First-principles data

[HSE12s] Mg3Pt12Ag (P4/mmm), Zn at the Mg position (site 1 of 2), sublattice concentration 1/6: electronic DOS in a window of about ±0.4 eV centered on the Fermi energy = 0.608 states/eV per atom
[r²SCAN] Sr2PtPd3Si4 (C222), neutral vacant Pd site (4-fold site), 30-atom supercell, elemental reference states: defect formation enthalpy ΔHf = 1.83 eV
[GGA-PBEsol] ZrTiAs2 (P-3m1), (11-20) surface, 7.4 Å film: electronic DOS in a window of about ±0.2 eV centered on the Fermi energy = 0.747 states/eV per atom
[GGA-PBEsol] AuZnGe (F-43m), Cd substituting for Au, 1 in 8: electronic DOS in a window of about ±0.4 eV centered on the Fermi energy = 0.281 states/eV per atom
[r²SCAN] delta-AuSn, Bi at the Au position, sublattice concentration 1/16: electronic DOS in a window of about ±0.4 eV centered on the Fermi energy = 0.374 states/eV per atom
[PET-OMat-S (machine-learned potential)] CoGa2 (Cmcm): volume = 14.0 Å³/atom
[r²SCAN] K2OsBr6 (C2/m), (110) surface, 5.9 Å film: maximum local spin moment = 1.415 μB
[GGA-PBEsol] InAu3Sn (Pmmn): volume = 20.6 Å³/atom